{"compound": "In2Ag2S3Se", "space_group": "C2", "method": "r2SCAN", "lowest optical phonon at the zone centre (negative if imaginary) [cm⁻¹]": 26.16}
{"compound": "GaIn3AsPSb2", "space_group": "Cm", "system": "-1.5% equibiaxial strain in (001)", "method": "BEEF-vdW", "volume [Å³ per atom]": 30.5}
{"compound": "Sc6GaN7", "space_group": "I4/mmm", "method": "PET-OMAD-S (machine-learned potential)", "elastic constant C44 [GPa]": 162.2, "Poisson's ratio (Hill average)": 0.181, "longitudinal speed of sound in a polycrystal [km/s]": 9.181, "transverse speed of sound in a polycrystal [km/s]": 5.732, "elastic Debye temperature [K]": 847.0}
{"compound": "CaLuSe2", "space_group": "R-3m", "method": "SevenNet-l3i5 (machine-learned potential)", "shear modulus (Hill average) [GPa]": 27.88, "Young's modulus (Hill average) [GPa]": 72.46, "elastic constant C11 [GPa]": 96.01, "elastic constant C12 [GPa]": 35.56, "elastic constant C13 [GPa]": 48.84, "elastic constant C33 [GPa]": 83.94}
{"compound": "Ta6CN2", "space_group": "P312", "method": "r2SCAN", "density of states within about 0.2 eV of the Fermi level [states/eV per atom]": 0.283}
{"compound": "PtRh2Ru", "space_group": "I-4m2", "system": "under uniaxial strain of +0.5% in the [001] direction", "method": "r2SCAN", "lowest optical phonon at the zone centre (negative if imaginary) [cm⁻¹]": 156.8}
{"compound": "Sc3In3SnGe2Al3", "space_group": "P-1", "method": "PET-OMat-S (machine-learned potential)", "bulk modulus [GPa]": 71}
{"compound": "Cs2PoBr2Cl4", "space_group": "I4/mmm", "method": "rMS-RPBEl", "hole mass (harmonic mean over directions) [m_e]": 2.992, "energy of mixing from Cs2PoBr6 and Cs2PoCl6 in the Fm-3m structure [meV/atom]": 1.929}
{"compound": "Ga4TeS3", "space_group": "P3m1", "system": "-0.75% equibiaxial strain in (0001)", "method": "rVV10", "remark": "without LO-TO splitting", "top optical phonon [cm⁻¹]": 321}
{"compound": "TlRbO2", "space_group": "R3m", "method": "HSE06", "calculated smallest direct gap [eV]": 2.134}
{"compound": "Li7Ni", "space_group": "Fm-3m", "method": "PBEsol+DMFT", "largest lasting moment of a d shell in the paramagnet [μB]": 0.188, "largest instantaneous moment of a d shell [μB]": 0.945, "mass enhancement of the quasiparticles": 1.268}
{"compound": "Co4Nb2Ta2Si3Ge", "space_group": "I-42m", "method": "HLE17", "mean electron mass [electron masses]": 0.21}
{"compound": "PdPt6Mg", "space_group": "Fm-3m", "method": "SG4", "bulk modulus [GPa]": 247}
{"compound": "GaYSi2", "space_group": "P4/mmm", "method": "MACE-MPA-0 (machine-learned potential)", "volume [Å³ per atom]": 18.5}
{"compound": "CdSrCs2Cl6", "space_group": "Fm-3m", "method": "HSE06", "volume [Å³ per atom]": 33.0}
{"compound": "Ga3Cs3SbAs2H3", "space_group": "R3", "method": "PET-MAD-S 1.6 (machine-learned potential)", "shear modulus (Hill average) [GPa]": 20.34, "Young's modulus (Hill average) [GPa]": 50.28, "highest zone-centre vibration of the computed cell [cm⁻¹]": 1650, "energy of mixing from CsGaSbH and CsGaAsH in the P3m1 structure [meV/atom]": -0.788, "Poisson's ratio (Hill average)": 0.236, "longitudinal speed of sound in a polycrystal [km/s]": 3.509}